First-principles data

HSE06 gives Ta in an interstitial position in zincblende gallium(III) arsenide (charge +2, spin 3/2, about Td symmetry, nucleus: Ga with 4 As at 2.44 to 2.47 Å, 6.22 Å from the atom with the most spin, mean of 12 alike) a Voronoi spin population of the atom of 0.002 electrons and a net p-electron spin within the atom's projector augmented-wave sphere of 0.001 electrons.
PBEsol on HSE06 geometries gives a substitutional Ni impurity at the Sn site in rutile stannic oxide (charge -1, spin 3/2, about D2h symmetry, nucleus: Sn with 6 O at 2.05 to 2.09 Å, 3.67 Å from the atom with the most spin, mean of 4 alike) (remark: the ground state is unsure) a Voronoi spin population of the atom of 0.003 electrons.